GGA-PBEsol gives a 2D sheet of InSb3Se4Te2 (remark: doubtful) an ionization potential of 5.38 eV.